First-principles data

crystal & symmetry & method & formation energy from the elements [eV/atom] & experimental value \\
\hline
LiSrN & P42/mmc & r²SCAN+rVV10 & -0.64 & - \\
YCu2Ge2 & I4/mmm & r²SCAN+rVV10 & -0.57 & - \\
Ba3Lu4O9 & R3 & r²SCAN & -3.49 & - \\
Hg3In4S & R-3m & r²SCAN+rVV10 & -0.19 & - \\
InGeO3 & C2/m & r²SCAN & -1.74 & - \\
Ga2Sn2Se5 & Pna21 & r²SCAN & -0.60 & - \\
Hf2CSb & P63/mmc & r²SCAN & -0.83 & - \\
Li5SbO5 & C2/m & r²SCAN & -2.04 & - \\
KCuMnSe3 & P21/m & r²SCAN & -0.79 & - \\
Na4UO5 & I4/m & r²SCAN+rVV10 & -2.55 & formation enthalpy = -2457 kJ/mol (298.15 K) \\
boron oxide-I & - & r²SCAN+U & -2.63 & formation enthalpy = -1273.5 kJ/mol, or -2.6398 eV/atom (hexagonal, 298 K) \\
NiRhTeO6 & P42nm & r²SCAN+U & -1.15 & - \\
LaCrTeO6 & P-31c & r²SCAN+U & -2.40 & - \\
Zn2SiTe4 & I-42m & r²SCAN & -0.35 & - \\
Pr2O2Se (praseodymium oxyselenide) & P-3m1 & r²SCAN & -3.26 & - \\
Ag5Te4 & I4/m & r²SCAN+rVV10 & -0.01 & - \\
Sc2TcGe2 & P4/mbm & r²SCAN & -0.78 & - \\
Li4FeSbO6 & C2 & r²SCAN+U & -2.06 & - \\
NdBiO3 & R3c & r²SCAN & -2.42 & - \\
Fe5Zn4 & I4/mmm & r²SCAN & 0.01 & - \\
Nb3Re2C & P4132 & r²SCAN & -0.26 & - \\
Ti5VCo4 & P4/mmm & r²SCAN & -0.31 & - \\
Sr3As4 & Fdd2 & r²SCAN & -1.15 & - \\
Cs2In7Sb & P-4m2 & r²SCAN & -0.26 & - \\